Computed values

CaMgPd in Pnma, r2SCAN structure, axes b < a < c
functional: r2SCAN + Boltzmann transport with a constant mean free path
remark: this method missed its lab check; the bands' parts of the mean Hall coefficient nearly cancel, so unequal scattering could change even its sign
ordinary RH at 295 K (H ∥ a, low-field limit, negative if electron-like): -1.80 ×10⁻¹⁰ m³/C
low-field Hall coefficient R0 for H ∥ b at T = 295 K: 0.029 ×10⁻¹⁰ m³/C
low-field ordinary RH (295 K, H ∥ c): -0.899 ×10⁻¹⁰ m³/C
orientationally averaged weak-field ordinary Hall coefficient at 295 K: -0.892 ×10⁻¹⁰ m³/C

the aqueous cleavage of the Si-N bond of SiF3-N(SiH3)2 (a cluster model of silicon nitride) by water, 3 further explicit waters, in pure water, associative path
functional: PBE0-D3(BJ)/SMD//B3LYP-D4
remark: this method missed its lab check; the change with temperature is unreliable; ωB97M-V's Si-N barriers are far below those from measured etch rates
log10 of the Eyring rate constant per bond (s⁻¹) in pure water at 80 °C: 6.5
log10 of the Eyring rate constant per bond (s⁻¹) in pure water at 160 °C: 6.5

one selenium atom on suspended monolayer 1H-WS2 with a single top-side sulfur vacancy, where it lands from below
functional: r2SCAN+rVV10
height above the sheet's mid-plane: -3.68 Å
Bader net charge Q_Se: -0.12 e
magnetic moment in the PAW sphere of Se: 0.00 μB
minimum guest-to-sheet selenium–sulfur distance r_min: 2.10 Å
displacement of the most displaced sheet atom: 0.09 Å
total magnetic moment: 0.00 Bohr magnetons

amorphous hydrogenated silicon carbonitride (a-SiCN:H) containing 39 at.% hydrogen (Si36N22C28H54 model), reaction Si-H + NH3 → Si-NH2 + H2 of one molecule with one Si-H bond, for one typical Si–H bond of length 1.49 Å, with Si bound to 1 H and 3 C and the departing H bound to 1 Si
functional: transition-state theory on r2SCAN+rVV10
remark: not checked against measurements; the glass is a bond-switching model; no tunnelling or back reaction
base-10 logarithm of the ZPE-inclusive rate prefactor in s⁻¹ at 25 °C: 14.9
log10 of the rate constant in s⁻¹ from the pre-reaction complex at 400 °C: 0.3
reaction rate per bond at 400 °C in equilibrium with a gas reservoir at 1 bar (log10 of the value in s⁻¹): -6.6
base-10 logarithm of the ZPE-inclusive rate prefactor in s⁻¹ at 400 °C: 13.5
log10 of the rate constant in s⁻¹ from the pre-reaction complex at 900 °C: 5.5
reaction rate per bond at 900 °C in equilibrium with a gas reservoir at 1 bar (log10 of the value in s⁻¹): -1.2

Cp adsorbed on Al-terminated Al3Ta(110)
functional: optB88-vdW//rev-vdW-DF2
remark: the same calculation in rev-vdW-DF2 missed its lab check
formation energy relative to CH4(g) and H2(g): 4.84 eV

amorphous Ga-Zn mixed oxide with a molar Ga-to-Zn ratio of 1:2, O atom (bonded to 1 Ga and 3 Zn; 3.60 Å from the defect) at interstitial H (charge -1; as H on metal; nearest metals Zn at 1.6 Å, Zn at 1.8 Å, Ga at 2.8 Å, Ga at 2.9 Å and Ga at 3.1 Å)
functional: DFT-r2SCAN
remark: not checked against measurements; a learned potential made the glass; usually not the lowest form at this charge; without the cell's charged background, about 0.2 eV higher per unit of positive charge; with the core hole its sign may differ
O 1s binding energy shift in the initial-state approximation, relative to the O mean in the pristine film: -0.24 eV
O 1s BE shift (initial state only, same atom, defective minus pristine): -0.15 eV

HfF4(100) surface, reaction Hf(OCH3)4* → Hf vacancy + Hf(OCH3)4(g) at a top Hf atom (originally bonded to 6 F), surface area of 1.52 nm² per cell
functional: r2SCAN+rVV10
remark: not checked against measurements; a state may be metastable
desorption energy (E_des) of the etch product: 4.32 eV

the gas-phase dissociative electron attachment e⁻ + ZnCl(hfac) → Zn(hfac) + Cl⁻, hfac: hexafluoroacetylacetonato
functional: PBE0-D3(BJ)//ωB97X-D3(BJ)
remark: not checked against measurements
thermodynamic threshold (T = 0 K): 0.87 eV

N2O on O-terminated TiN(111), with a full O layer occupying the next N layer's sites, adsorbed without dissociation, 1.08/nm²
functional: r2SCAN+rVV10
remark: an idealized termination; at best metastable, as a reacted form is lower in r2SCAN+rVV10
E_def(surface): 0.00 eV
deformation energy of the adsorbate: 0.00 eV
adsorbate-slab interaction energy, excluding deformation energies: -0.21 eV
nonlocal correlation contribution to the adsorption energy (dispersion): -0.14 eV
adsorption-induced change in zero-point energy: 0.01 eV
highest harmonic ν̃ of the adsorbate: 2337 cm-1

the gas-phase reaction PH2(OH) → PH2 + OH
functional: a collision-limit estimate on ωB97M(2)//PBE0-D3(BJ)
remark: not checked against measurements
log₁₀ of the upper-bound high-pressure-limit rate coefficient in s⁻¹ at 200 °C: -23.8
log₁₀ of the upper-bound high-pressure-limit rate coefficient in s⁻¹ at 300 °C: -16.6
log₁₀ of the upper-bound high-pressure-limit rate coefficient in s⁻¹ at 400 °C: -11.5

Zr5ZnSn3 in P63/mcm, No. 193, at the r2SCAN equilibrium geometry
functional: PBEsol + Boltzmann transport with a constant relaxation time
remark: the same calculation in r2SCAN missed its lab check on Hall coefficients for a constant mean free path; so anisotropic that a polycrystal's value can lie far from the mean
ordinary RH at 295 K (H ∥ a, low-field limit, negative if electron-like): -2.71 ×10⁻¹⁰ m³/C
low-field ordinary RH (295 K, H ∥ c): 13.5 ×10⁻¹⁰ m³/C
orientationally averaged weak-field ordinary Hall coefficient at 295 K: 2.69 ×10⁻¹⁰ m³/C

orthorhombic Hf0.5Zr0.5O2(100) on amorphous SiO2, Si atom (bonded to 4 O at 1.58 to 1.67 Å; 1.5 Å from the defect's centre; 0.4 Å into the amorphous SiO2 from the interface) at an O vacancy (charge +2; 0.3 Å into the orthorhombic Hf0.5Zr0.5O2 from the interface) in a stack
functional: r2SCAN ΔSCF on HSE06 geometries
remark: atoms' shifts narrowly missed their lab check; one small model of the interface; the alloy is an ordered stand-in; includes a wider rearrangement of the stack; atoms move off their sites; the defect has rebonded away from its first site; the frozen core made Si's shifts 12% too large in test molecules
Si 2p binding energy shift with respect to the same atom without the defect: 0.68 eV